According to DFT (PBEsol), Mo₃Al₈ (C2/m, monoclinic) has a formation energy of -0.33 eV/atom.
At the SevenNet-l3i5 (machine-learned potential) level, MgYNiCu (F-43m) shows a formation energy of -0.26 eV/atom.
At the PET-OMat-S (machine-learned potential) level, Sc₇Sn₂Te₂ (Imm2, orthorhombic) shows a formation energy of -0.72 eV/atom.
According to DFT (PBEsol), FeNi5B4 (C2/m) has a formation energy of -0.23 eV/atom.
According to DFT (LDA), Y3MnAl3SiGe (P-6) has a formation energy of -0.67 eV/atom.
According to hybrid DFT (HSE06), LuWN₃ (R3c, rhombohedral) has a formation energy of -0.99 eV/atom.
According to DFT (LDA), MgAl₂SnO₆ (R3, rhombohedral) has a formation energy of -2.91 eV/atom.
At the vdW-DF2 level, La₃NbBi₅ (P6₃/mcm, hexagonal) (remark: doubtful: it includes the strain energy of another functional's geometry) shows a formation energy of -0.53 eV/atom.
According to r2SCAN+D3(BJ), a two-dimensional (2D) nanosheet of Ta₂CrS₅Se (Cm, monoclinic) (1L) has a formation energy of -1.00 eV/atom.
According to DFT (PBEsol), AgAu₂Sn (Cmc2₁, orthorhombic) has a formation energy of -0.03 eV/atom.
According to vdW-DF2, CaNi₂Ga (P6₃/mmc, hexagonal) (remark: doubtful: it includes the strain energy of another functional's geometry) has a formation energy of -0.40 eV/atom.
At the DFT (LDA) level, Ga₃NPSb (P3m1, trigonal) (remark: doubtful: it includes the strain energy of another functional's geometry) shows a formation energy of -0.06 eV/atom.
According to SOGGA, Ir2RhCo3 (P3m1) (remark: doubtful: it includes the strain energy of another functional's geometry) has a formation energy of 0.09 eV/atom.
According to SevenNet-l3i5+D3(BJ) (machine-learned potential), In2Ga2Te3S3 (Cm) has a formation energy of -0.46 eV/atom.
According to WC, pyrite-type CdSe₂ (remark: doubtful: it includes the strain energy of another functional's geometry) has a formation energy of -0.32 eV/atom.
According to DFT (r2SCAN), PuRuB₄ (Cmmm, orthorhombic) (remark: not the ground state) has a formation energy of -0.64 eV/atom.
According to r2SCAN+D4, Ba₂CuSi₂O₇ (P4̄2₁m, tetragonal) has a formation energy of -2.83 eV/atom.
According to DFT (LDA), AsS₂ (P2₁, monoclinic) (remark: doubtful: it includes the strain energy of another functional's geometry) has a formation energy of -0.15 eV/atom.
According to PET-OMat-S (machine-learned potential), CdIn2SnP4 (I-42m) has a formation energy of -0.17 eV/atom.
At the DFT (PBEsol) level, RhCo₂Ni (I4/mmm, tetragonal) shows a formation energy of 0.04 eV/atom.
At the DFT (r2SCAN) level, Sr₂CdBiSb (Cmc2₁, orthorhombic) shows a formation energy of -0.96 eV/atom.
According to DFT (PBEsol), MgZr₄Rh₅ (P4/mmm, tetragonal) has a formation energy of -0.74 eV/atom.
At the N12 level, Sr2ZnPBi (P21/m) shows a formation energy of -0.66 eV/atom.
At the hybrid DFT (HSE06) level, Y2FeIrGa4 (Amm2) (remark: not the ground state; doubtful: it includes the strain energy of another functional's geometry) shows a formation energy of -0.66 eV/atom.